Simulation summary

[GGA-PBE] GaAlNAs (R3m, no. 160) (remark: doubtful): As-site bond distance averaged over the first neighbor shell = 2.004 Å
[PBE+D3(BJ)] As4SSe3I4 (Pm, no. 6): As-site bond distance averaged over the first neighbor shell = 2.691 Å